Calculated properties

| crystal | system | functional | remark | ¹⁷O Fermi contact term [MHz] | oxygen-17 anisotropic hyperfine constant b, defined by A∥ = a + 2b [MHz] |
|---|---|---|---|---|---|
| ferroelectric orthorhombic HfO₂ | N(O) defect, charge 0, spin 1/2, on the O site with 3 Hf at a mean 2.10 Å, about C1 symmetry, nucleus: O with 4 Hf at 2.13 to 2.24 Å, 2.78 Å from the atom with the most spin | r²SCAN on HSE06 geometries | the electron may be partly the host's own; in a test radical the isotropic part was over 25% off the all-electron value | -11.9 | -4.56 |